DFT results

Within ωB97M-V/SMD//B3LYP-D4 with no outer waters, aqueous [TaOCl(OH)4]²⁻ (distorted octahedral, singlet) is found to have an intrinsic atomic orbital partial charge on tantalum of 1.82 e, an IAO partial charge on coordinated Cl of -0.77 e, a mean IAO charge of the hydroxo ligands of -0.55 e, an IAO charge on the oxo ligand of -0.85 e and a most positive H atomic charge (IAO) of 0.379 e.
Within ωB97M-V/SMD//B3LYP-D4 with no outer waters, [TaF4(OH)2]− in water (octahedral, S = 0) is found to have an intrinsic atomic orbital partial charge on tantalum of 2.14 e, an IAO charge per coordinated F (avg.) of -0.58 e, a mean IAO charge of the hydroxo ligands of -0.41 e and a most positive H atomic charge (IAO) of 0.416 e.
the water-solvated [Ta(C6H4O2)(OH)3(H2O)] complex (distorted octahedral, singlet, ligand bound by 2 phenolic O; ligand, in any protonation state: catecholate) was studied in ωB97M-V/SMD//B3LYP-D4 with no outer waters, where its intrinsic atomic orbital partial charge on tantalum equals 1.99 e, its intrinsic atomic orbital charge on the catecholate ligand equals -1.04 e, its mean IAO charge of the hydroxo ligands equals -0.37 e, its IAO-derived charge of the aquo ligand equals 0.18 e and its most positive H atomic charge (IAO) equals 0.441 e.
Within ωB97M-V/SMD//B3LYP-D4 with no outer waters, [Ta(O2)(OH)4(H2O)]− in water (distorted pentagonal bipyramidal, singlet, ligand bound by 2 O; ligand, in any protonation state: peroxide) is found to have an intrinsic atomic orbital partial charge on tantalum of 1.93 e, a total IAO charge on coordinated O2 of -1.06 e, a mean IAO charge of the hydroxo ligands of -0.51 e, an IAO-derived charge of the aquo ligand of 0.17 e and a most positive H atomic charge (IAO) of 0.433 e.